Within r²SCAN+rVV10 with HSE06 band edges, B substituting for W in tungstenite (tungsten(IV) sulfide) [P6_3/mmc] (remark: this method missed its lab check) is found to have a maximum stable charge state of 0.00 e and a minimum stable charge state of -2 e.
Cl substituting for Sb in cubic aluminium antimonide was studied in HSE06, where its maximum stable charge state equals 2 e.
Within HSE06, C in an interstitial position in 2H-tungsten(IV) selenide (remark: a lower state may be missing; this method missed its lab check) is found to have a maximum stable charge state of 0.00 e and a minimum stable charge state of -2 e.
Cu substituting for Sr in cubic strontium titanium trioxide was studied in HSE06 (remark: this method missed its lab check), where its maximum stable charge state equals 1 e and its minimum stable charge state equals -1 e.
Within r²SCAN with HSE06 band edges, Sc substituting for Si in sinoite (disilicon dinitride oxide) (remark: a further charge may be stable; this method missed its lab check) is found to have a maximum stable charge state of 0.00 e and a minimum stable charge state of -3 e.
Within DD-RSH-CAM, Zn substituting for Be in α-beryllium monoxide (remark: a charge may not be stable) is found to have a maximum stable charge state of 2 e.
Within DD-RSH-CAM, a substitutional S dopant in diamond cubic elemental silicon (remark: a further charge may be stable) is found to have a maximum stable charge state of 2 e and a minimum stable charge state of 0.00 e.
Within r²SCAN with HSE06 band edges, interstitial Zn in tetragonal BaTiO3 [P4mm] (remark: the perfect host is probably unstable at 0 K; a lower state may be missing; a further charge may be stable) is found to have a maximum stable charge state of 2 e and a minimum stable charge state of 0.00 e.
Interstitial Ni in zinc-blende ZnSe [F-43m] was studied in r²SCAN with HSE06 band edges (remark: a lower state may be missing; a further charge may be stable), where its maximum stable charge state equals 2 e and its minimum stable charge state equals 0.00 e.
Interstitial C in wurtzite CdS [P63mc] was studied in DD-RSH-CAM (remark: a lower state may be missing; a further charge may be stable; this method missed its lab check), where its maximum stable charge state equals 4 e and its minimum stable charge state equals 0.00 e.
Within DD-RSH-CAM, Co in an interstitial position in h-boron nitride (remark: a lower state may be missing; this method missed its lab check) is found to have a maximum stable charge state of 2 e and a minimum stable charge state of -1 e.
F substituting for O in red copper oxide [Pn-3m] was studied in HSE06 (remark: this method missed its lab check), where its maximum stable charge state equals 1 e and its minimum stable charge state equals -1 e.
B substituting for Si in beta-trisilicon tetranitride was studied in DD-RSH-CAM (remark: the carriers may be the host's own; a charge may not be stable; this method missed its lab check), where its maximum stable charge state equals 1 e.
As in an interstitial position in ordered GeSe0.75S0.25 [P-1] (ordered alloy) was studied in HSE06 (remark: a lower state may be missing; a charge may not be stable; a further charge may be stable; this method missed its lab check), where its maximum stable charge state equals 3 e.
F substituting for Te in rhombohedral diantimony tritelluride [R-3m] (substitutional site 3a, coordination number 6 with Sb ligands, mean bond length at the site 3.16 Å) was studied in r²SCAN+rVV10 with HSE06 band edges (remark: this method missed its lab check), where its maximum stable charge state equals 1 e and its minimum stable charge state equals -1 e.
Within DD-RSH-CAM, Na in an interstitial position in anatase titanium(IV) oxide (remark: a lower state may be missing; this method missed its lab check) is found to have a maximum stable charge state of 1 e and a minimum stable charge state of 0.00 e.
Within r²SCAN+rVV10 with HSE06 band edges, Ta in an interstitial position in zincblende indium monoantimonide (remark: a lower state may be missing; a further charge may be stable; this method missed its lab check) is found to have a maximum stable charge state of 2 e and a minimum stable charge state of 1 e.
Cl substituting for O in beta-gallium sesquioxide [C2/m] (Wyckoff letter i, multiplicity 4, bonded to 3 Ga, mean bond length 1.91 Å) was studied in r²SCAN with HSE06 band edges (remark: a further charge may be stable; this method missed its lab check), where its maximum stable charge state equals 1 e and its minimum stable charge state equals 0.00 e.
Within DD-RSH-CAM, Fe in an interstitial position in 2H-moly disulfide (remark: a lower state may be missing; a further charge may be stable; this method missed its lab check) is found to have a maximum stable charge state of 2 e and a minimum stable charge state of -1 e.
Within HSE06, La substituting for In in bixbyite diindium trioxide [Ia-3] (Wyckoff position 24d, coordinated by 6 O at an average distance of 2.19 Å) (remark: the carriers may be the host's own; a charge may not be stable) is found to have a maximum stable charge state of 2 e.
W substituting for Al in cubic aluminium arsenide was studied in DD-RSH-CAM, where its maximum stable charge state equals 1 e and its minimum stable charge state equals -1 e.
SH on Se's site in free-standing monolayer 1T-PtSe2 was studied in HSE06, where its highest stable charge state equals 1 e and its lowest stable charge state equals -1 e.
Within r²SCAN with HSE06 band edges, Ta substituting for Mg in rutile magnesium difluoride [P4_2/mnm] is found to have a maximum stable charge state of 3 e and a minimum stable charge state of 0.00 e.
Within DD-RSH-CAM, Ge substituting for As in CuAu-I Ga0.5Al0.5As (ordered alloy) (remark: a further charge may be stable; this method missed its lab check) is found to have a maximum stable charge state of 0.00 e and a minimum stable charge state of -1 e.
Within DD-RSH-CAM, B substituting for Si in zircon-type hafnium(IV) silicate (remark: a charge may not be stable; this method missed its lab check) is found to have a maximum stable charge state of 3 e.
Cl on Ge's site in diamond-cubic Ge [Fd-3m] was studied in DD-RSH-CAM (remark: this method missed its lab check), where its maximum stable charge state equals 1 e and its minimum stable charge state equals -1 e.
Within HSE06, Nb substituting for In in IGZO [R3m] (remark: a further charge may be stable) is found to have a maximum stable charge state of 2 e and a minimum stable charge state of 0.00 e.
Within r²SCAN with HSE06 band edges, Mg in an interstitial position in cubic boron monophosphide (remark: a lower state may be missing; a further charge may be stable) is found to have a maximum stable charge state of 2 e and a minimum stable charge state of 0.00 e.
Within DD-RSH-CAM, Ti substituting for Cd in wurtzite cadmium(II) selenide (remark: this method missed its lab check) is found to have a maximum stable charge state of 2 e and a minimum stable charge state of 0.00 e.
Within r²SCAN with HSE06 band edges, Mn substituting for Al in ordered In0.125Al0.875N [Cm] (chemically ordered alloy, 4b site, 4 N neighbors, mean bond length 1.90 Å) (remark: this method missed its lab check) is found to have a maximum stable charge state of 2 e and a minimum stable charge state of -1 e.
Within r²SCAN with HSE06 band edges, Zn substituting for Hf in ordered Hf0.5Zr0.5O2 [P2_1] (ordered alloy) (remark: a further charge may be stable) is found to have a maximum stable charge state of 0.00 e and a minimum stable charge state of -2 e.
Pb on Mg's site in MgO [Fm-3m] was studied in r²SCAN with HSE06 band edges (remark: a further charge may be stable), where its maximum stable charge state equals 2 e and its minimum stable charge state equals 0.00 e.